DFT results

optB88-vdW//PBE0-D3(BJ) gives the gas-phase reaction SiH3CH2CHCH2 → CH2CCH2 + SiH4 (remark: not checked against measurements) a heat of reaction, ΔH, at 298 K of 139.6 kJ mol⁻¹.
DFT-r2SCAN gives O at the asymmetric 52.2° grain boundary (3 -4 0)/(2 -11 10) (Σ75) in CsCl-type RuAl (lowest arrangement found, 1.5 solute atoms per nm²) (remark: not checked against measurements) a segregation energy averaged over the solute atoms (from the most favourable site in bulk RuAl, negative for binding) of -1.82 eV.
r2SCAN+rVV10 gives the reaction Zr-O + H2 → Zr-H + H-O of one molecule with one Zr-O bond in a-ZrO$_2$ (one bond selected for low product energy, r = 2.16 Å, CN(attacked Zr) = 6 O, CN(leaving O) = 3 Zr, angles to the bond at the leaving atom 101° and 102°) (remark: barely checked against measurements; a learned potential made the glass; other bonds change too; probably about 0.2 eV too low, to judge by coupled cluster on molecules; the search is unsure in glasses with a metal; the attacked bond doesn't fully break) an activation barrier ΔE‡ referenced to the molecule's most stable precursor state at the bond of 0.12 eV.
RPBE at r2SCAN's lattice predicts that Si-site Ti neighboring a C interstitial in 4H-silicon carbide (4H polytype, charge +2, Cs symmetry, local vibrational mode: the 2nd highest of 2, mainly a stretch of Si-C, in a phonon gap) (remark: its lab check passed, but had no case like this) has a harmonic vibrational frequency of 657 cm⁻¹.
PBEsol on HSE06 geometries predicts that O-site C neighboring Si-site Ga in alpha-quartz silica (charge 0, spin 1/2, about C1 symmetry, nucleus: O with 1 C at 1.38 Å and 1 Si at 1.64 Å, 1.38 Å from the atom with the most spin) has an isotropic part of the ¹⁷O hyperfine tensor of -8.58 MHz, an anisotropic ¹⁷O hyperfine coupling constant b (A∥ = a + 2b) of -23.3 MHz, a ¹⁷O quadrupole coupling constant of -9.33 MHz and a spin density integrated over the atom's Voronoi cell of 0.137 electrons.
r2SCAN+rVV10 gives the reaction Hf(OtBu)4 → C16H35HfO4* + H* (by C-H scission; Hf(OtBu)4 = tetrakis(tert-butoxo)hafnium) at a full inhibitor layer of butanethiol (bound by BuSH → C4H9* + S* + ½ H2; 2.7 per nm²), less one molecule per cell, on bare W(110) slab (1.48 nm² surface unit cell) a Bader charge on the reacting W atom in the transition state of 0.28 e, a Bader charge on the reacting C atom in the transition state of -0.26 e and a Bader charge on the reacting H atom in the transition state of -0.13 e.
transition-state theory with Eckart tunneling on ωB97M-V//ωB97X-D3(BJ) gives gas-phase protolytic ligand exchange between TiBr$_4$ and CH$_3$CH(CH$_3$)OH forming Ti(CH$_3$CH(CH$_3$)O)Br$_3$ and HBr (remark: this method missed its lab check on rates) a log10 of the ratio of reaction rate to collision rate at 100 °C in the high-pressure limit of -7.0, a log10 of the ratio of reaction rate to collision rate at 200 °C in the high-pressure limit of -6.7, a log10 of the ratio of reaction rate to collision rate at 300 °C in the high-pressure limit of -6.5 and a log10 of the ratio of reaction rate to collision rate at 400 °C in the high-pressure limit of -6.3.
r2SCAN+rVV10 predicts that a free-standing (101) slab of polar orthorhombic (Pca21) Hf$_{0.5}$Zr$_{0.5}$O$_2$ with 16 cation layers (P ∥ c, alternating Hf/Zr planes, unpassivated) (remark: not checked against measurements; it may have no barrier to the lower form; only metastable) has a mean nearest-neighbor cation–anion distance in cation layer 1 from the polarization's positive face of 2.064 Å, a mean nearest-neighbor cation–anion distance in cation layer 2 from the polarization's positive face of 2.128 Å, a mean nearest-neighbor cation–anion distance in cation layer 3 from the polarization's positive face of 2.135 Å, a mean nearest-neighbor cation–anion distance in cation layer 4 from the polarization's positive face of 2.127 Å, a mean nearest-neighbor cation–anion distance in cation layer 5 from the polarization's positive face of 2.130 Å and a mean nearest-neighbor cation–anion distance in cation layer 6 from the polarization's positive face of 2.128 Å.